Calculated properties

| crystal | case | theory | remark | result |
|---|---|---|---|---|
| Mo on W's site in amorphous WSi2 | mean over sites | r2SCAN | not checked against measurements; a learned potential made the glass; sites were chosen for an easy hop of the host's atom | E_b(solute–V_W), neighbouring pair, positive for attraction 0.03 eV; migration barrier into a neighboring W vacancy 2.17 eV; vacancy-hop activation energy relative to W self-diffusion (migration barrier difference minus binding energy) -0.21 eV |
| Al substituting for W in amorphous W36Si14N50 | mean value over the sites sampled | PBEsol on r²SCAN geometries | not checked against measurements; a learned potential made the glass; only 1 site gave a value; sites were chosen for an easy hop of the host's atom | E_b(solute–V_W), neighbouring pair, positive for attraction 0.46 eV; vacancy-hop activation energy relative to W self-diffusion (migration barrier difference minus binding energy) -0.92 eV |
| Ag substituting for W in amorphous W4N | mean value over the sites sampled | r2SCAN | not checked against measurements; a learned potential made the glass; only 2 sites gave a value; sites were chosen for an easy hop of the host's atom | E_b(solute–V_W), neighbouring pair, positive for attraction 0.43 eV; migration barrier into a neighboring W vacancy 0.24 eV; vacancy-hop activation energy relative to W self-diffusion (migration barrier difference minus binding energy) -1.13 eV |
| Zr on W's site in amorphous WN | mean over sites | RPBE on r²SCAN geometries | not checked against measurements; a learned potential made the glass; sites were chosen for an easy hop of the host's atom | E_b(solute–V_W), neighbouring pair, positive for attraction -0.16 eV; migration barrier into a neighboring W vacancy 0.63 eV; vacancy-hop activation energy relative to W self-diffusion (migration barrier difference minus binding energy) -0.38 eV |
| In substituting for W in amorphous W2N | mean value over the sites sampled | RPBE on r²SCAN geometries | not checked against measurements; a learned potential made the glass; some hops differ from the host atom's; sites were chosen for an easy hop of the host's atom | E_b(solute–V_W), neighbouring pair, positive for attraction 0.50 eV |
| Be substituting for W in amorphous W2N | mean value over the sites sampled | PBEsol on r²SCAN geometries | not checked against measurements; a learned potential made the glass; sites were chosen for an easy hop of the host's atom | E_b(solute–V_W), neighbouring pair, positive for attraction -0.15 eV; vacancy-hop activation energy relative to W self-diffusion (migration barrier difference minus binding energy) -0.57 eV |
| Ti substituting for W in amorphous WN | mean value over the sites sampled | PBEsol on r²SCAN geometries | not checked against measurements; a learned potential made the glass; some hops don't start from their lowest state; sites were chosen for an easy hop of the host's atom | E_b(solute–V_W), neighbouring pair, positive for attraction -0.21 eV; migration barrier into a neighboring W vacancy 0.60 eV; vacancy-hop activation energy relative to W self-diffusion (migration barrier difference minus binding energy) -0.38 eV |
| Cu substituting for W in amorphous W64B20N16 | mean value over the sites sampled | RPBE on r²SCAN geometries | not checked against measurements; a learned potential made the glass; only 2 sites gave a value; sites were chosen for an easy hop of the host's atom | E_b(solute–V_W), neighbouring pair, positive for attraction 0.17 eV; migration barrier into a neighboring W vacancy 0.31 eV; vacancy-hop activation energy relative to W self-diffusion (migration barrier difference minus binding energy) -0.53 eV |
| Cu substituting for W in amorphous W2N | mean value over the sites sampled | PBEsol on r²SCAN geometries | not checked against measurements; a learned potential made the glass; sites were chosen for an easy hop of the host's atom | E_b(solute–V_W), neighbouring pair, positive for attraction -0.13 eV |
| Ru substituting for W in amorphous W36Si14N50 | mean value over the sites sampled | PBEsol on r²SCAN geometries | not checked against measurements; a learned potential made the glass; only 2 sites gave a value; sites were chosen for an easy hop of the host's atom | E_b(solute–V_W), neighbouring pair, positive for attraction -0.25 eV |
| Cu substituting for W in amorphous W4N | mean value over the sites sampled | RPBE on r²SCAN geometries | not checked against measurements; a learned potential made the glass; sites were chosen for an easy hop of the host's atom | E_b(solute–V_W), neighbouring pair, positive for attraction 0.10 eV; migration barrier into a neighboring W vacancy 0.39 eV; vacancy-hop activation energy relative to W self-diffusion (migration barrier difference minus binding energy) -0.45 eV |
| Si substituting for W in amorphous W4N | mean value over the sites sampled | PBEsol on r²SCAN geometries | not checked against measurements; a learned potential made the glass; sites were chosen for an easy hop of the host's atom | E_b(solute–V_W), neighbouring pair, positive for attraction 0.08 eV; migration barrier into a neighboring W vacancy 0.46 eV; vacancy-hop activation energy relative to W self-diffusion (migration barrier difference minus binding energy) -0.29 eV |
| La substituting for W in amorphous WN | mean value over the sites sampled | PBEsol on r²SCAN geometries | not checked against measurements; a learned potential made the glass; only 2 sites gave a value; sites were chosen for an easy hop of the host's atom | E_b(solute–V_W), neighbouring pair, positive for attraction 0.40 eV |
| Si substituting for W in amorphous WSi2 | mean value over the sites sampled | RPBE on r²SCAN geometries | not checked against measurements; a learned potential made the glass; some hops differ from the host atom's; the glass settled further at some sites; sites were chosen for an easy hop of the host's atom | E_b(solute–V_W), neighbouring pair, positive for attraction 0.63 eV; vacancy-hop activation energy relative to W self-diffusion (migration barrier difference minus binding energy) -1.63 eV |
| In substituting for W in amorphous WN | mean value over the sites sampled | RPBE on r²SCAN geometries | not checked against measurements; a learned potential made the glass; only 1 site gave a value; sites were chosen for an easy hop of the host's atom | E_b(solute–V_W), neighbouring pair, positive for attraction 0.47 eV; vacancy-hop activation energy relative to W self-diffusion (migration barrier difference minus binding energy) -1.86 eV |
| Cu substituting for W in amorphous Ru46W28N26 | mean value over the sites sampled | r2SCAN | not checked against measurements; a learned potential made the glass; only 2 sites gave a value; sites were chosen for an easy hop of the host's atom | E_b(solute–V_W), neighbouring pair, positive for attraction -0.23 eV |
| Re on W's site in amorphous WN | mean over sites | PBEsol on r²SCAN geometries | not checked against measurements; a learned potential made the glass; some hops don't start from their lowest state; sites were chosen for an easy hop of the host's atom | E_b(solute–V_W), neighbouring pair, positive for attraction 0.03 eV; migration barrier into a neighboring W vacancy 1.24 eV; vacancy-hop activation energy relative to W self-diffusion (migration barrier difference minus binding energy) -0.02 eV |
| Rh on W's site in amorphous W2N | mean over sites | PBEsol on r²SCAN geometries | not checked against measurements; a learned potential made the glass; sites were chosen for an easy hop of the host's atom | E_b(solute–V_W), neighbouring pair, positive for attraction 0.07 eV; migration barrier into a neighboring W vacancy 1.57 eV; vacancy-hop activation energy relative to W self-diffusion (migration barrier difference minus binding energy) -0.09 eV |
| Be substituting for W in amorphous WN | mean value over the sites sampled | r2SCAN | not checked against measurements; a learned potential made the glass; some hops differ from the host atom's; only 2 sites gave a value; sites were chosen for an easy hop of the host's atom | E_b(solute–V_W), neighbouring pair, positive for attraction 0.31 eV |
| Ru substituting for W in amorphous Ru46W28N26 | mean value over the sites sampled | RPBE on r²SCAN geometries | not checked against measurements; a learned potential made the glass; only 2 sites gave a value; sites were chosen for an easy hop of the host's atom | E_b(solute–V_W), neighbouring pair, positive for attraction -0.06 eV |
| Al substituting for W in amorphous Ta40W35Si25 | mean value over the sites sampled | RPBE on r²SCAN geometries | not checked against measurements; a learned potential made the glass; only 1 site gave a value; sites were chosen for an easy hop of the host's atom | E_b(solute–V_W), neighbouring pair, positive for attraction 0.04 eV; migration barrier into a neighboring W vacancy 1.64 eV; vacancy-hop activation energy relative to W self-diffusion (migration barrier difference minus binding energy) -0.98 eV |
| Cu substituting for W in amorphous W36Si14N50 | mean value over the sites sampled | RPBE on r²SCAN geometries | not checked against measurements; a learned potential made the glass; only 1 site gave a value; sites were chosen for an easy hop of the host's atom | E_b(solute–V_W), neighbouring pair, positive for attraction 0.52 eV |
| Re on W's site in amorphous W2N | mean over sites | r2SCAN | not checked against measurements; a learned potential made the glass; sites were chosen for an easy hop of the host's atom | E_b(solute–V_W), neighbouring pair, positive for attraction 0.09 eV; migration barrier into a neighboring W vacancy 1.97 eV; vacancy-hop activation energy relative to W self-diffusion (migration barrier difference minus binding energy) 0.20 eV |
| Al substituting for W in amorphous W2C | mean value over the sites sampled | RPBE on r²SCAN geometries | not checked against measurements; a learned potential made the glass; only 1 site gave a value; sites were chosen for an easy hop of the host's atom | E_b(solute–V_W), neighbouring pair, positive for attraction -0.75 eV; migration barrier into a neighboring W vacancy 0.48 eV; vacancy-hop activation energy relative to W self-diffusion (migration barrier difference minus binding energy) 0.25 eV |